Computed values

Task: estimate the transition-state theory on rev-vdW-DF2//r²SCAN+rVV10 result for the reaction MoOF3* + H2 → MoHOF2* + HF on amorphous HfO₂ with an OH density of 6.7 per nm², holding the product of O-H* + MoOF₄ → O-MoOF₃* + HF (at a gas pressure of 10 Pa, in a 1.19 nm² simulation cell) (remark: not checked against measurements; one patch of a glass that a learned potential made; the precursor's own reaction is doubtful; with estimated vibrations).
Answer: EA (Arrhenius) for volatile product desorption at 250 °C 0.43 eV and log10 k in s⁻¹ for the product desorption step at 250 °C 12.0

Q: What does transition-state theory on r²SCAN+rVV10 give for the reaction C4H7O2* + H2O → nPrCOOH + OH* at a full inhibitor layer of butanoic acid (bound by nPrCOOH + OH* → C4H7O2* + H2O; 3.4 per nm²) on amorphous SiO2 with 4.1 OH per nm² (1.45 nm² cell, gas at 10 Pa) (remark: this method missed its lab check on layers' densities and losses; one patch of a glass that a learned potential made; the slab has a lower form)?
A: The EA (Arrhenius) for volatile product desorption at 250 °C is 1.07 eV, the log10 of the prefactor of desorption of the gaseous product in s⁻¹ at 250 °C is 19.0 and the log10 k in s⁻¹ for the product desorption step at 250 °C is 8.8.

Q: What does transition-state theory on r²SCAN+rVV10 give for the reaction Ru(cymene)(chd·H)* + H2 → RuH(cymene)* + chd·H2 on β-Si3N4(0001) with 6.0 OH and 6.0 NH per nm², carrying the product of O-H* + Ru(cymene)(chd) → O-Ru(cymene)(chd·H)* (1.50 nm² cell, gas at 10 Pa) (remark: not checked against measurements; the slab has a lower form)?
A: The EA (Arrhenius) for volatile product desorption at 250 °C is 0.40 eV, the log10 of the prefactor of desorption of the gaseous product in s⁻¹ at 250 °C is 16.5 and the log10 k in s⁻¹ for the product desorption step at 250 °C is 12.7.